DFT results

Calculations on an O dangling bond (backed by two Hf) near the interface of amorphous HfO2 on monolayer WS2 (1.4 Å into the a-HfO2 from interface 2) with HISS (remark: one site in one model; the same calculation in HSE06 missed its lab check) yield an ε(0/-1) − E_VBM (monolayer WS2) of 0.07 eV.
With r2SCAN+rVV10, we obtain for polar o-phase (Pca21) HfO2 containing uncompensated O vacancies at a site concentration of 1.56% ((111) epilayer, biaxial strain ε∥ = 0%, cell contents Hf32O63) a density (ρ) of 10.561 g/cc and an effective polar phonon wavenumber of 314 cm-1.
Calculations on Zn/W co-substituted wurtzite GaN with cation-site fractions of 12.5% Zn and 4.17% W (zero pressure, one Ga40Zn6W2N48 SQS, single-domain state) with PBEsol (remark: the same calculation in r2SCAN+rVV10 missed its lab check) yield a piezoelectric strain coefficient d33 of 3.3 pm/V, a piezoelectric strain coefficient d31 of -1.6 pm/V, a piezoelectric strain coefficient d15 of -3.0 pm/V and an effective d33,f of a film clamped by its substrate, along c of 2.33 pm/V.
With r²SCAN, we obtain for elemental silicon (Si) (space group Fd-3m) (under uniaxial strain perpendicular to (110), in-plane lattice parameters fixed) a lowest normal-mode frequency of a small supercell at tensile strain ε = 21% (centre-of-mass translations omitted, negative for an unstable mode) of 4.08 THz.